DFT results

Crystal & Space group & System & measured & Functional & Result \\
\hline
Hg2BrF3 & P3m1 & - & - & DFT-HSE06 & theoretical band gap Eg 1.33 eV \\
Zn2GeSe2S2 & Fmm2 & - & - & DFT-r2SCAN & mass density 4.42 g/cm3; decomposition energy ΔEd (compound minus competing phases) 32 meV/atom; E_coh per atom 3.21 eV atom⁻¹ \\
ThCuSi & P6_3/mmc & - & - & r²SCAN, from the optical spectrum & ωp,intra 3.27 eV \\
Ra2AcTaO6 & R3 & - & - & DFT-HSE06 & theoretical lowest direct bandgap 5.23 eV; mass density 8.61 g/cm3; decomposition energy ΔEd (compound minus competing phases) 74 meV/atom \\
CaIrO3-type Al2O3 & Cmcm & - & Al2O3 (hexagonal, R-3c): density = 3970 kg/m³, or 3.97 g/cm³; Al2O3 (rhombohedral, R-3c): cohesive energy = 6.38 eV per atom (atomization enthalpy at 298 K, thermochemical cycle) & r²SCAN+rVV10 & mass density 4.17 g/cm3; decomposition energy ΔEd (compound minus competing phases) 287 meV/atom; E_coh per atom 6.29 eV atom⁻¹ \\
B3PS2 & R3m & - & - & a calculation of effective masses (r²SCAN on HSE06's structure, without spin-orbit coupling) & maximum eigenvalue of the hole effective-mass tensor 1.63 m_e; energy separation between the highest and second-highest valence bands at the VBM k-point 0.09 eV; smallest splitting between the lowest and next conduction bands near the conduction band minimum 0.84 eV; closest approach in energy of the top valence band to the next lower band around the VBM 0.00 eV; abs(Ec↑ − Ec↓) 0.00 eV; depth of the highest opposite-spin valence state below the valence band maximum 0.00 eV \\
Ti2Tc & I4/mmm & - & - & DFT-PBEsol & net magnetization 0.00 Bohr magnetons per atom \\
NaVMoO6 & P1 & - & - & DFT-HSE06 & theoretical lowest direct bandgap 3.32 eV \\
Fe2O3 & P2_1/c & - & Fe2O3 (maghemite): saturation magnetisation = 0.478 T (300 K); Fe2O3 (α, R-3c): ordered moment = 4.9 μB (for Fe) & r²SCAN+U & maximum local magnetic moment 3.91 μB; saturation magnetic polarisation Js 0.00 T; magnetic energy difference ΔE = E_other − EFM (lowest-energy other order) -170 meV per magnetic atom \\
Zr2SnC MAX phase & - & - & - & DFT-r2SCAN & cell volume per atom 18.1 Å^3/atom \\
Lu2Zr3O9 & P-1 & - & - & DFT-r2SCAN & mass density 7.50 g/cm3; decomposition energy ΔEd (compound minus competing phases) 20 meV/atom; E_coh per atom 7.44 eV atom⁻¹ \\
Mg5SnSb2 & R-3m & - & - & r²SCAN+rVV10 & net magnetization 0.00 Bohr magnetons per atom \\
TlCaSbTe3 & C2/m & - & - & rev-vdW-DF2 & net magnetization 0.00 Bohr magnetons per atom \\
Mn3BN & Cmcm & - & - & DFT-r2SCAN & mass density 6.43 g/cm3; decomposition energy ΔEd (compound minus competing phases) 156 meV/atom; E_coh per atom 4.53 eV atom⁻¹; total DOS at the Fermi energy 0.44 per eV per atom \\
YbIn2Se4 & Cccm & - & - & r²SCAN, with a core hole & average Se 3d5/2 binding energy (core-hole method) 54.55 eV; largest Se 3d5/2 core-level shift between any two sites 0.02 eV \\
Sc3BeAl3Ge2 & P-62m & - & - & anisotropic Eliashberg theory in PBEsol & Tc obtained by solving the anisotropic Eliashberg equations 0.0 K \\
MoOsB2C & P63mc & - & - & DFT (LDA) & TD-DFT reflectivity R at λ = 58.4 nm 39.6 %; TD-DFT reflectivity R at λ = 30.4 nm 1.7 %; TDDFT absorption depth at 58.4 nm 5.5 nm; TDDFT absorption depth at 30.4 nm 12.9 nm \\
Cs2H(SH) & I4/m & - & - & r²SCAN+rVV10 & formation energy per atom -0.69 eV atom⁻¹ \\
Rb2Ga12Se13 & P-6 & - & - & DFT-r2SCAN & electronic dielectric constant 5.18 \\
TaS3 & P2_1/m & - & TaS3 (monoclinic, P21/m): density = 6.2 g/cm³ (X-ray diffraction) & r²SCAN+rVV10 & mass density 6.37 g/cm3; E_coh per atom 5.31 eV atom⁻¹; total DOS at the Fermi energy 0.226 per eV per atom \\
CsSbF6 & R-3 & - & - & DFT-HSE06 & theoretical lowest direct bandgap 7.92 eV \\
Cs3LiAg2Te3 & P3m1 & - & - & r²SCAN+rVV10 & εs 8.3 \\
LiSrHS & P4/nmm & - & - & DFT-r2SCAN & cell volume per atom 17.2 Å^3/atom \\
ZrTi2H4 & Fd-3m & - & - & DFT-r2SCAN & formation energy per atom -0.53 eV atom⁻¹ \\
Sr2ZnSi2O7 & P-421m & - & - & DFT-r2SCAN & cell volume per atom 13.8 Å^3/atom \\
LaTiVO6 & Pna21 & - & - & DFT-r2SCAN & theoretical band gap Eg 2.63 eV \\
RbHgF3 & P2_1/m & - & - & DFT-r2SCAN & electronic dielectric constant 2.08; frequency of the softest optical mode at the Brillouin-zone center -12 1/cm; wavenumber of the highest vibrational mode at the Brillouin zone center with TO–LO splitting 559 1/cm \\
K2NbVO6 & C2/m & - & - & DFT-PBEsol & mass density 3.41 g/cm3 \\
Hg3ScOF7 & P3m1 & - & - & r²SCAN+D4 & mass density 7.38 g/cm3; decomposition energy ΔEd (compound minus competing phases) 120 meV/atom \\
RbTaCl6 & F-43m & temperature: 600, doping: 21 & - & scattering in proportion to the density of states in r²SCAN with spin-orbit coupling & thermopower at 600 K for electron doping of 10²¹ cm⁻³ in the DOS scattering model -152 uV/K; Seebeck coefficient at 600 K and a hole concentration of 10²¹ cm⁻³ with a scattering rate proportional to the density of states 179 uV/K \\
Sr2N & R-3m & - & density = 3.547 g/cm³ (X-ray) & DFT-r2SCAN & mass density 3.52 g/cm3; decomposition energy ΔEd (compound minus competing phases) -95 meV/atom; E_coh per atom 3.48 eV atom⁻¹; total DOS at the Fermi energy 0.29 per eV per atom \\
ZnSb2O6 & P-31m & - & - & a calculation of effective masses (r²SCAN on HSE06's structure, without spin-orbit coupling) & mean hole effective mass mh* 3.46 m_e; electron effective mass for density of states calculations 0.26 m_e; minimum directional electron effective mass 0.25 m_e; electron effective mass in the heaviest direction 0.30 m_e; splitting between the lowest and next conduction bands at the conduction band minimum 4.19 eV; density of states effective mass of holes mdh 10.49 m_e \\